| Compound | Symmetry | Functional | Result |
|---|---|---|---|
| monoclinic Y2Zn3Al | Cm | r²SCAN | elastic tensor component C11 135 GPa; elastic tensor component C12 37.9 GPa; elastic tensor component C13 36.4 GPa; elastic tensor component C22 156 GPa; elastic tensor component C23 44.2 GPa; elastic tensor component C33 140 GPa |
| orthorhombic Ru5Si3 | Pbam | r²SCAN | elastic tensor component C11 325 GPa; elastic tensor component C12 176 GPa; elastic tensor component C13 219 GPa; elastic tensor component C22 456 GPa; elastic tensor component C23 208 GPa; elastic tensor component C33 474 GPa |
| orthorhombic BaAgScS3 | Pnma | r²SCAN | elastic tensor component C11 91.4 GPa; elastic tensor component C12 33.8 GPa; elastic tensor component C13 32.0 GPa; elastic tensor component C22 113 GPa; elastic tensor component C23 39.6 GPa; elastic tensor component C33 98.8 GPa |
| monoclinic SrSO3 (strontium sulfite) | P21/m | r²SCAN | elastic tensor component C11 137 GPa; elastic tensor component C12 49.3 GPa; elastic tensor component C13 34.4 GPa; elastic tensor component C22 128 GPa; elastic tensor component C23 28.8 GPa; elastic tensor component C33 111 GPa |
| cubic BaSrZnGe | F-43m | r²SCAN | elastic tensor component C11 61.2 GPa; elastic tensor component C12 17.8 GPa; elastic tensor component C44 24.8 GPa |
| monoclinic Pd2AuF8 | C2/m | r²SCAN | elastic tensor component C46 0.9 GPa |
| tetragonal Ca2Ir3PtGa4 | P-4m2 | r²SCAN | elastic tensor component C11 174 GPa; elastic tensor component C12 88.4 GPa; elastic tensor component C13 121 GPa; elastic tensor component C33 188 GPa; elastic tensor component C44 34.9 GPa; elastic tensor component C66 42.9 GPa |
| orthorhombic Ti2NbSi6 | C222 | r²SCAN | elastic tensor component C44 118 GPa; elastic tensor component C55 117 GPa; elastic tensor component C66 152 GPa |
| monoclinic Al2V2O7 | C2/c | r2SCAN+U | elastic tensor component C46 6.0 GPa |
| orthorhombic Ca2PtH4 | Pmmn | r²SCAN | elastic tensor component C11 107 GPa; elastic tensor component C12 16.9 GPa; elastic tensor component C13 33.6 GPa; elastic tensor component C22 102 GPa; elastic tensor component C23 17.9 GPa; elastic tensor component C33 99.2 GPa |
| Sn4(C2O4)(PO4)2 | P21/c | r²SCAN | elastic tensor component C46 -6.1 GPa |
| orthorhombic Y3Au2Si3 | Cmcm | r²SCAN | elastic tensor component C11 190 GPa; elastic tensor component C12 82.4 GPa; elastic tensor component C13 50.6 GPa; elastic tensor component C22 176 GPa; elastic tensor component C23 62.0 GPa; elastic tensor component C33 178 GPa |